Calculated properties

At the r2SCAN level, Nb3O14SbSr4 in Cm, No. 8 (remark: doubtful: the cell and its end members may not have kept one structure) shows a Sr2Nb2O7–Sr2Sb2O7 mixing energy (Cmc21 endmembers as reference) of -5.066 meV/atom.
According to SevenNet-l3i5 (machine-learned potential), NbO7SbSr2 in Cm, No. 8 (remark: doubtful: the cell and its end members may not have kept one structure) has a Sr2Nb2O7–Sr2Sb2O7 mixing energy (Cmc21 endmembers as reference) of -8.722 meV/atom.